First-principles data

Formula	Space group	System	Theory	Remark	Result
Si (001) (2×1 phase, H-capped elsewhere)	-	band of the antisymmetric Ge-H stretch of GeH3 bonded to Si (2 modes per cell) at the reacting site after the step Ge2H6(g) → GeH3* + GeH3* (at the two atoms of one dimer (bare Si and bare Sn)), 2.4 nm² surface cell	DFT (PBEsol)	the product may have lower forms	harmonic wavenumber (intensity-weighted mean) 2080 cm-1
(101)-oriented alpha-cristobalite SiO2 with 4.9 Q3 Si-OH surface sites per nm²	-	band of the Si-O stretch of O bonded to Ru and Si (one mode per cell) at the reacting site before the step O-Ru(EtCp)* + N2H4 → O-Ru(NHNH2)* + EtCpH (earlier: Ru(EtCp)(dmpd) binds at O-H and loses dmpd as Hdmpd; dmpd = 2,4-dimethylpentadienyl), 1.6 nm² surface cell	rev-vdW-DF2	such values missed their lab check in r2SCAN+rVV10	harmonic wavenumber 982 cm-1
clean Mo(110)	-	band of the C-H stretch of CH3 bonded to Mo and Si (the lower in wavenumber of 2 such; 2 modes per cell) at the reacting site before the step Cl* + SiMe3* → SiMe3Cl (earlier: SiMe3Cl dissociates at its bond to Cl), 1.1 nm² surface cell	r²SCAN+rVV10	such values missed their lab check in r2SCAN+rVV10	harmonic wavenumber (intensity-weighted mean) 2595 cm-1; anharmonic wavenumber (Morse estimate) 2465 cm-1; harmonic wavenumber with D in place of H 1896 cm-1
GaN	-	Be–Fe defect pair (Be_i–Fe_Ga), charge +1, Cs symmetry, local vibrational mode: the 4th highest of 7, in a phonon gap	DFT (r2SCAN)	its lab check passed, but had no case like this	harmonic wavenumber 500 cm-1
amorphous InGaZnO4 surface with 6.9 OH groups per nm²	-	band of the umbrella of SiH3 bonded to O (mixed with the antisymmetric deformation of SiH3 bonded to O; one mode per cell) at the reacting site after the step O-H* + SiH3(NiPr2) → O-SiH3* + HNiPr2, 1.2 nm² surface cell	rev-vdW-DF2	such values missed their lab check in r2SCAN+rVV10; one small patch, and a learned potential made the glass; the product may have lower forms	harmonic wavenumber 946 cm-1
adsorbate-free (0001) surface of the α polymorph of Al2O3	-	band of the rock of CH3 bonded to N (the 2nd highest in wavenumber of 4 such; one mode per cell) at the reacting site after the step SiMe2(NMe2)2 → SiMe2(NMe2)* + NMe2*, 1.4 nm² surface cell	r²SCAN+rVV10	such values missed their lab check in r2SCAN+rVV10; other bonds also changed, which the equation doesn't show; the product may have lower forms	harmonic wavenumber 1243 cm-1
p(2×2) asymmetric-dimer phase of bare Ge(100)	-	gain peak (mostly the rock of CH3 bonded to N; the lower in wavenumber of 2 such) in the infrared difference spectrum (after less before, reacting groups only, field normal to the surface, 20 cm-1 line width) of the step Hf(NEtMe)4 → Hf(NEtMe)3* + NEtMe*, 1.3 nm² surface cell	r²SCAN+rVV10	the product may have lower forms	harmonic wavenumber 1161 cm-1
monoclinic HfO2	P21/c	Ti on Hf's site next to interstitial N, charge +2, C1 symmetry, local vibrational mode: the 2nd highest of 2, an asymmetric O-N-O stretch	PBEsol at r²SCAN's lattice	its lab check passed, but had no case like this	harmonic wavenumber 942 cm-1
β-Si3N4(0001) with surface densities of 6.0 nm⁻² for NH2 and 6.0 nm⁻² for NH	-	band of the antisymmetric deformation of CH3 bonded to N (mixed with the antisymmetric deformation of CH3 bonded to C; 4 modes per cell) at the reacting site after the step N-H* + Mo(NtBu)2(NMe2)2 → N-Mo(NtBu)2(NMe2)* + HNMe2, 1.5 nm² surface cell	r²SCAN+rVV10	such values missed their lab check in r2SCAN+rVV10; the product may have lower forms	harmonic wavenumber (intensity-weighted mean) 1469 cm-1; harmonic wavenumber with D in place of H 1056 cm-1
4H-SiC	P63mc	S on C's site next to interstitial F, 4H polytype, charge +1, Cs symmetry, local vibrational mode: the only one found about its light atoms, mostly of atoms other than the defect's F, in a phonon gap	HSE06 at r²SCAN's lattice	its lab check passed, but had no case like this; further local modes may be missing	harmonic wavenumber 719 cm-1
hexagonal La2O3	-	vacancy–N defect pair (VLa–NO), charge +2, at a 4-fold site of O, C1 symmetry, local vibrational mode: the 2nd highest of 3, mainly a stretch of O-N	DFT (r2SCAN)	its lab check passed, but had no case like this	harmonic wavenumber 1194 cm-1; harmonic wavenumber (¹⁵N in place of ¹⁴N at the defect's N) 1169 cm-1; harmonic wavenumber (¹⁸O in place of ¹⁶O at an O 1.27 Å from the defect's N) 1173 cm-1
cubic BAs	-	H–vacancy defect pair (H_i–V_B), charge 0, C3v symmetry, local vibrational mode: the 2nd highest of 2, a bend or wag of H across its bond to As, 2-fold degenerate, in a phonon gap	DFT (r2SCAN)	its lab check passed, but had no case like this	harmonic wavenumber 517 cm-1; harmonic wavenumber (64-site cell, one k-point) 498 cm-1; harmonic wavenumber (D in place of the defect's H) 390 cm-1
alpha-BeO	-	H–F defect pair (H_i–F_O), charge 0, Cs symmetry, local vibrational mode: the 2nd highest of 3, a bend or wag of H across its bonds to Be and Be	HSE06 at r²SCAN's lattice	-	harmonic wavenumber 1365 cm-1
AlN	-	H–Ge defect pair (H_i–Ge_Al), charge 0, Cs symmetry, local vibrational mode: the 2nd highest of 3	HSE06 at r²SCAN's lattice	-	harmonic wavenumber 1611 cm-1
hydroxylated anatase TiO2(001), with 4.7 terminal OH per nm²	-	band of the Ti-O stretch of OH bonded to Ti (mixed with the bend of OH bonded to Ti; torsion of OH bonded to Ti; the higher in wavenumber of 2 such; 4 modes per cell), 1.3 nm² cell	r²SCAN+rVV10	such values missed their lab check in r2SCAN+rVV10; the real surface's full reconstruction is left out	harmonic wavenumber (intensity-weighted mean) 824 cm-1; harmonic wavenumber with D in place of H 702 cm-1
GaAs	-	Cu–B defect pair (CuGa–BGa), charge -2, Cs symmetry, local vibrational mode: the highest of 3	PBEsol at r²SCAN's lattice	-	harmonic wavenumber (64-site cell, one k-point) 531 cm-1
cubic Y2O3	Ia-3	Si on Y's site next to interstitial H, charge 0, C3 symmetry, local vibrational mode: the 2nd highest of 4, a bend or wag of H across its bond to Si, 2-fold degenerate	HSE06 at r²SCAN's lattice	the structure may be metastable in r2SCAN	harmonic wavenumber 915 cm-1
clean Ru(0001)	-	band of the C-O stretch of CO bonded to Ru (mixed with the C-O stretch of CO bonded to W; one mode per cell) at the reacting site before the step W(CO)5* → W(CO)4* + CO* (earlier: W(CO)6 dissociates at its bond to CO), 1.0 nm² surface cell	DFT (PBEsol)	such values missed their lab check in r2SCAN+rVV10	harmonic wavenumber 1986 cm-1
clean Rh(111)	-	band of the bend of CH bonded to two C and Rh (mixed with the bend of CH bonded to two C and Ru; the 6th highest in wavenumber of 6 such; 4 modes per cell) at the reacting site after the step RuCp2 → Ru(C5H5)* + C5H5*, 1.0 nm² surface cell	rev-vdW-DF2	such values missed their lab check in r2SCAN+rVV10; the product may have lower forms	harmonic wavenumber (intensity-weighted mean) 766 cm-1
InP	-	vacancy–Be defect pair (VP–BeIn), charge +2, C3v symmetry, local vibrational mode: the highest of 4 found about its light atoms, 2-fold degenerate	DFT (r2SCAN)	the defect has a further local mode, which wasn't calculated; further local modes may be missing	harmonic wavenumber 562 cm-1; harmonic wavenumber (64-site cell, one k-point) 563 cm-1
α-quartz GeO2	P3121	Si on Ge's site next to Si on Ge's site, charge 0, C1 symmetry, local vibrational mode: the 15th highest of 16, in a phonon gap	DFT (r2SCAN)	its lab check passed, but had no case like this	harmonic wavenumber 375 cm-1; harmonic wavenumber (³⁰Si in place of ²⁸Si at both of the defect's Si) 373 cm-1